DFT results

At the r2SCAN level, NaMgSbO4 (I-42d) shows a shear modulus of 57 GPa and a modulus of elasticity in tension of 148 GPa.
According to r2SCAN, KTi4GeO2Te2 (P4mm) has a shear modulus of 34 GPa and a modulus of elasticity in tension of 84 GPa.
According to r2SCAN, CuAuO2 (R-3m) has a shear modulus of 52 GPa and a modulus of elasticity in tension of 141 GPa.
According to r2SCAN, Ti7O13 (C2/m) has a shear modulus of 76 GPa and a modulus of elasticity in tension of 198 GPa.
At the r2SCAN level, NaY2Al7C7 (P-3m1) shows a shear modulus of 107 GPa and a modulus of elasticity in tension of 252 GPa.
According to r2SCAN+U, MnHf3Se7 (P-3) has a shear modulus of 24 GPa and a modulus of elasticity in tension of 59 GPa.
According to r2SCAN+U, Ni19FeO20 (C2/m) has a shear modulus of 103 GPa and a modulus of elasticity in tension of 266 GPa.
At the r2SCAN+U level, Ni8CrGe7Te8O48 (C2) shows a shear modulus of 80 GPa and a modulus of elasticity in tension of 205 GPa.
According to r2SCAN, W22N23 (Cmmm) has a shear modulus of 221 GPa and a modulus of elasticity in tension of 550 GPa.
According to r2SCAN, Ba2HfTi4O7N2 (I4/mmm) has a shear modulus of 102 GPa and a modulus of elasticity in tension of 257 GPa.
At the r2SCAN+rVV10 level, CaHg3Cd3O6(OH)Cl (Cm) shows a shear modulus of 16 GPa and a modulus of elasticity in tension of 42 GPa.
At the r2SCAN+rVV10 level, Rb3Mg3H2Br7 (Cmcm) shows a shear modulus of 9 GPa and a modulus of elasticity in tension of 23 GPa.
According to r2SCAN, tungsten digermanide (I4/mmm) has a shear modulus of 156 GPa and a modulus of elasticity in tension of 368 GPa.
According to r2SCAN, Mn2Pd5Sn (Pbam) has a shear modulus of 57 GPa and a modulus of elasticity in tension of 152 GPa.
According to r2SCAN, ScZrN2 (I41/amd) has a shear modulus of 179 GPa and a modulus of elasticity in tension of 429 GPa.
According to r2SCAN+U+rVV10, TaVO5 (P4/n) has a shear modulus of 59 GPa and a modulus of elasticity in tension of 134 GPa.